DFT results

According to LDA (VWN), Al<sub>5</sub>CuRu<sub>4</sub> (P4/mmm, no. 123) has a density of states within about 0.2 eV of the Fermi energy of 0.607 states/eV per atom.